B3LYP-D4/C-PCM run on second transition state in the aqueous cleavage of the B-O bond of B(OH)2-OSi(OH)3 (a cluster model of borosilicate glass) by HF, no further explicit waters, etchant at 1 mol/L, associative path; at this point: H transfer finished: B–O_LG distance (LG: leaving group) = 1.510 Å, magnitude of the unstable-mode frequency = 32 cm-1
ωB97X-D3(BJ) run on product complex of the gas-phase ligand exchange MoO2(acac)2 + BCl3 → MoO2(acac)Cl + BCl2OC(CH3)(CHC(CH3)(O)), singlet; acac: acetylacetonate finished: d(B–O) for the bond formed by the reaction = 1.49 Å, Mayer bond order (MBO) of the B–O bond created during the reaction = 1.83